Calculated properties

When an O atom (bonded to 2 Ga and 1 Zn; 3.62 Å from the defect) at an O vacancy (charge +2; the missing O was bonded to 2 Ga and 2 Zn; nearest metals Zn at 2.1 Å, Ga at 2.3 Å, Ga at 2.4 Å, Zn at 2.4 Å and Ga at 2.9 Å) in low-density a-InGaZnO4 model with ρ = 5.53 g·cm⁻³ is calculated with LAK on r2SCAN geometries (remark: such values missed their lab check; a learned potential made the glass), the electric quadrupole coupling constant C_Q of the O-17 nucleus is 4.42 MHz.